compound & symmetry & method & ΔE$_f$ [eV per atom] \\
\hline
Ba1 Pd2 Sn1 & Pmmn, orthorhombic & r²SCAN+rVV10 & -0.75 \\
Na1 P1 Sr1 & P-62m, hexagonal & r2SCAN meta-GGA & -0.99 \\
Cu3 Fe1 La2 O10 Sr2 & Pbam, orthorhombic & r²SCAN+U & -2.31 \\
Hf7 Rh3 & P4/mmm, tetragonal & r2SCAN meta-GGA & -0.58 \\
Sb1 Sc5 Zn2 & Cmcm, orthorhombic & r2SCAN meta-GGA & -0.50 \\
Bi1 Ga2 S4 & P4/nnc, tetragonal & r²SCANh & -0.73 \\
Be1 Cu8 & I4/mmm, tetragonal & r2SCAN meta-GGA & -0.02 \\
S3 Te1 Zn4 & R3m, rhombohedral & r²SCAN+rVV10 & -0.80 \\
Fe3 O8 & R-3, rhombohedral & r²SCAN+U & -0.91 \\
Al1 Cd1 S1 Sb1 & R3m, rhombohedral & r²SCAN+rVV10 & -0.56 \\
Cu7 Zn9 & Pm-3m, cubic & r2SCAN meta-GGA & -0.09 \\
Ga2 In1 La2 & Cmmm, orthorhombic & r2SCAN meta-GGA & -0.73 \\